Within PBEsol on rescaled r²SCAN geometries (VASP), Al on Ag's site at the coherent twin boundary on (111) in cubic Ag in Fm-3m, No. 225 (relative to its site in the bulk) (remark: not checked against measurements) is found to have a site energy ΔE in a hexagonal (ABA) stacking environment, 0.0 Å from the central plane of the planar defect of -0.027 eV and a site energy ΔE in a cubic (ABC) stacking environment, 2.4 Å from the central plane of the planar defect of -0.008 eV.